Simulation summary

Calculations on ordered Al0.5Ga0.5PO4 (#5) with DFT-HSE06 (remark: doubtful: it includes the strain energy of another functional's geometry) yield an energy relative to the composition-weighted average of GaPO4 and AlPO4 in their C2221 forms of 0.143 meV atom⁻¹.